First-principles data

With r2SCAN, we obtain for the (107) facet of NiPt2Rh2 [I4/mmm, No. 139] a γ_surf of 2.14 J m-2. With r2SCAN, we obtain for the (010) surface of Zr3NbMoMnGe3 [Imm2] an electron work function of 3.17 eV. With r2SCAN, we obtain for the (015) facet of BLaPd4 [Pnma, No. 62] an electron work function of 3.78 eV. With r2SCAN, we obtain for the (001) facet of AgHF2 (silver hydrogen difluoride) [P4/mbm, No. 127] (remark: may be polar) a γ_surf of 1.09 J m-2. Calculations on Ca7MnTaW7O32 [P1] with r²SCAN+U+rVV10 (remark: the magnetic order is undecided) yield a maximum local magnetic moment of 3.39 μB, a magnetisation μ0M of 0.08 T and an E(lowest non-FM order) − E(FM) of 0.0 meV per magnetic atom. With r²SCAN+U, we obtain for NaNiO4V [R-3, No. 148] a net magnetic moment μ of 0.00 μB/atom. With r2SCAN, we obtain for CuGe2 [Fm-3m, No. 225] a rigidity modulus of 5 GPa and a Young's modulus E of 15 GPa. Calculations on a neutral Al vacancy in Ca3HgZn2Al10Te20 [P1] with r2SCAN (remark: unsure) yield a M_tot(with vacancy) − M_tot(pristine) of 0.00 μB. With r²SCAN+D4, we obtain for GaTa52Se27 [I4] an enthalpy of formation of -0.48 eV per atom. With a search for hops corrected in HSE06 (with a learned potential, which alone relaxed some or all structures), we obtain for calcite-type scandium orthoborate (ion: Cu, by: interstitial, directions: 1) a copper interstitial migration energy along the most favorable pathway (HSE06) of 0.47 eV. With HSE06, we obtain for Ca3Na3NbO7 [R3, No. 146] a theoretical minimum direct band gap of 5.31 eV, a theoretical density of 3.64 g/cm^3 and a decomposition energy ΔEd (compound minus competing phases) of 39 meV atom⁻¹. Calculations on As2Ba9Se6 [C2/m, No. 12] with r2SCAN yield a cell volume per atom of 38.1 Å^3/atom. With r2SCAN, we obtain for K2MoO3S [C2/m, No. 12] a self-trapping energy EST for electrons of 0.70 eV, a separation between the self-trapped electron level and the bottom of the conduction band of 1.68 eV and a depth of the small electron polaron state localised on molybdenum of 1.68 eV. With r²SCAN+rVV10, we obtain for As3SbTe6 [P2_1/m, No. 11] a net magnetic moment μ of 0.00 μB/atom. Calculations on Sc3Hf2B4C2H2 [R-3m, No. 166] with r2SCAN yield a theoretical band gap Eg of 0.00 eV. Calculations on the (112) surface of WMo2Al8 [C2/m] with r2SCAN yield an electron work function of 4.35 eV. Calculations on spinel cadmium aluminum sulfide with r2SCAN yield an Eb (hydrogenic donor) of 63.8 meV, an effective Bohr radius of a hydrogenic donor of 10.6 angstrom and a static permittivity εs in the screened Coulomb potential of a point charge of 10.7. With r²SCAN+rVV10, against HSE06's band edges, we obtain for H vacancy in K2Ag(HF2)I2 [C2221] a defect acceptor level above the valence band edge of 0.31 eV and a deepest defect energy level (above the VBM or below the CBM, whichever is closer) of 0.31 eV. With r²SCAN+rVV10, we obtain for LiCoGa2 [Fm-3m] a theoretical density of 7.01 g/cm^3, a decomposition energy ΔEd (compound minus competing phases) of 61 meV atom⁻¹, a cohesive energy of 3.40 eV per atom and a DOS at EF of 0.50 per eV per atom. Calculations on Ga2S3 (digallium trisulfide) [P6_3cm, No. 185] with HSE06 yield a theoretical band gap Eg of 3.55 eV. Experimentally, Ga2S3 (α) has an optical gap of 3.42 eV (77 K). Calculations on the (001) facet of BaCsSb [P4/nmm, No. 129] with HSE06, as a correction to r²SCAN+rVV10 yield a HSE06 depth of the valence band maximum below the vacuum level of 2.54 eV and an EA (HSE06, most stable surface) of 0.76 eV. Calculations on Fe10Pt17Al3 [P-1] with r2SCAN yield a net magnetic moment μ of 1.21 μB/atom. With r2SCAN, we obtain for Al3Cu26PtSc6 [P-4m2, No. 115] a net magnetic moment μ of 0.00 μB/atom. Calculations on IrSSi [P2_1/c, No. 14] with HSE06 yield a theoretical minimum direct band gap of 1.94 eV.